SnMoTe4 (P3m1) by r2SCAN+rVV10 => calculated E_gap 0.0 eV